When Y5InN6 in C2/m is calculated with PBEsol, the density ρ is 6.342 g/cc, the average nearest-neighbor distance is 2.397 Å, the lattice parameter along the a axis is 11.27 Å, the cell length b is 3.421 Å, the unit-cell parameter c is 9.674 Å and the angle between the a and c axes of the conventional cell is 115.4 degrees.

We ran PBE on Cr<sub>2</sub>GdKO<sub>6</sub> in P4/mmm (-3% equibiaxial strain in (001)) and found that its DOS within ~0.2 eV of E<sub>F</sub> is 0.622 states/eV per atom, its DOS spin polarization near E<sub>F</sub> is 99.80 %, its largest single-site spin moment (m<sub>max</sub>) is 6.792 μ_B, its E(ε) − E(0) is 18.66 meV atom⁻¹ and its mean biaxial stress (tension positive) is -8.099 GPa.

We ran PBE on a sheet of GeS (under an in-plane biaxial strain of -1.2%) (remark: doubtful: it relaxed to a cell whose proportions differ from the given one's by over 8%) and found that its electron affinity is 3.38 eV.

When ordered Sn<sub>0.3</sub>Ge<sub>0.4</sub>Si<sub>0.3</sub> in Cm (+3% equibiaxial strain in (11-20)) is calculated with vdW-DF-C09, the V/N is 26.9 Å³/atom.

When VTi<sub>2</sub>TaO<sub>8</sub> in Pmmm is calculated with PBEsol, the formation enthalpy is -2.87 eV atom⁻¹.

We ran PBEsol on TiCo<sub>6</sub>SiGe<sub>5</sub> in P6mm (+0.75% strain applied along the [0001] axis) and found that its magnetic moment is 0.03 Bohr magnetons per atom.

We ran PBEsol on Zr<sub>5</sub>C<sub>2</sub>N<sub>3</sub> in R-3m (-1.5% equibiaxial strain in (0001)) and found that its V/N is 12.0 Å³/atom.

When ordered MoS<sub>0.25</sub>Te<sub>1.75</sub> in Cm (-2% equibiaxial strain in (001)) is calculated with rev-vdW-DF2, the lattice parameter along the a axis is 28.02 Å, the cell length b is 3.416 Å, the unit-cell parameter c is 6.070 Å, the density ρ is 7.644 g/cc, the average nearest-neighbor distance is 2.643 Å and the min. Te–1NN distance is 2.707 Å.

When NiRuCuAl in F-43m is calculated with MACE-MPA-0 (machine-learned potential), the Hill-averaged shear modulus G<sub>H</sub> is 47.13 GPa, the VRH-averaged elastic modulus E is 129.6 GPa, the second-order elastic constant C<sub>11</sub> is 188.0 GPa, the second-order elastic constant C<sub>12</sub> is 163.9 GPa, the second-order elastic constant C<sub>44</sub> is 106.3 GPa and the Poisson's ratio (Hill) is 0.374.

When LiMgPdAu in F-43m is calculated with r2SCAN, the formation enthalpy is -0.51 eV atom⁻¹.

We ran r2SCAN on SnSi<sub>2</sub> in Imm2 (remark: doubtful: the k-points may have missed a band edge, or a crossing of bands) and found that its electron band mass is 0.24 m₀.

When ordered Mg<sub>0.5</sub>Zn<sub>0.5</sub>O in R3m (+0.5% equibiaxial strain in (0001)) is calculated with rigid-ion Morse (force field), the V/N is 11.9 Å³/atom.

We ran PBE on CrMnP<sub>2</sub> in P-3m1 and found that its DOS within ~0.2 eV of E<sub>F</sub> is 0.610 states/eV per atom, its mean carrier speed at the Fermi energy is 2.863 10⁵ m/s, its DOS spin polarization near E<sub>F</sub> is -6.04 % and its largest single-site spin moment (m<sub>max</sub>) is 1.526 μ_B.

We ran rigid-ion Morse (force field) on TiSiO<sub>4</sub> in C2 (remark: without LO-TO splitting) and found that its highest optical phonon frequency at Γ is 1065 cm⁻¹.

When Ta<sub>3</sub>Al<sub>3</sub>N<sub>8</sub> in Pm (+1.5% equibiaxial strain in (001)) is calculated with r2SCAN, the directionally averaged hole effective mass (harmonic mean) is 1.366 m₀.

We ran GFN1-xTB (tight binding) on IrCoNi2Si4 in Pm (+2.4% biaxial strain in the (001) plane) (remark: doubtful: it relaxed to a cell whose proportions differ from the given one's by over 8%) and found that its V/N is 14.1 Å³/atom.